Calculations on Zr6RuSb2 [P-62m, hexagonal] with PBEsol+SOC yield a superconducting energy gap of 0.93 meV, a relative spread of the superconducting gap of 44 %, a London magnetic penetration depth of 88 nm, a coherence length of 31 nm, a γ (with electron-phonon mass enhancement) of 45 mJ/(K² mol of formula units) and a spin-summed density of states at the Fermi energy of 1.17 per eV per atom.